Simulation summary

Calculations on orthorhombic NiSeSi (Pca2₁) with HSE06 yield a calculated band gap of 0.37 eV.
With HSEsol, we obtain for BaY2Se4 (Cm) an energy of formation of -2.21 eV per atom.
Calculations on FeF4 (P42/mnm) with r2SCAN+U yield a volume of 12.8 Å³ per atom.
Calculations on monoclinic Cl₈Fe₃ (P2/m) with r2SCAN+rVV10 yield a volume of 22.5 Å³ per atom.
With PBE, we obtain for LiNiFeF6 (Cm) a net moment of 0.00 μB per atom.
With r²SCAN, we obtain for ZrCuSi2 (P4/nmm) a volume of 15.5 Å³ per atom.
Calculations on orthorhombic Cs₃P₁₁ (Pbcn) with HSE06 yield a calculated band gap of 2.67 eV.
With PBE, we obtain for calcite-type CNiO₃ a net moment of 0.00 μB per atom.
With r²SCAN, we obtain for monoclinic Ba₂BiO₈Pb₂ (C2/m) a spin polarisation of the current, negative for the minority spin of 0.0 %.
Calculations on rhombohedral Ag₆Al₁₁Ba₂ (R-3m) with r²SCAN yield a volume of 19.3 Å³ per atom.
Calculations on ZnNi2TeO6 (R3) with r²SCAN yield a density of 6.45 g/cm³, an energy above competing phases of 8 meV/atom and a cohesive energy of 4.27 eV/atom.
Calculations on hexagonal AgF₃Ni (P6₃/mmc) with PBE yield an energy of formation of -1.28 eV per atom.
With PBE, we obtain for trigonal Mg₂NbNi₃Sb₃ (P3m1) a net moment of 0.00 μB per atom.
With r2SCAN+rVV10, we obtain for Mn2Ni2P2O (I4/mmm) a largest atomic moment of 3.02 μB, a magnetisation of 0.00 T, a size of the spin polarisation at Fermi level of 0.0 % and a lead of parallel spins over the best other order of -100 meV per magnetic atom.
Calculations on ScPtSi (Pnma) with r²SCAN yield an energy to give off solid Sc of 2.36 eV per atom.
With r²SCAN, we obtain for monoclinic ordered Cs₁.₂₅Rb₀.₇₅Pt (Pm) an energy of formation of -0.09 eV per atom.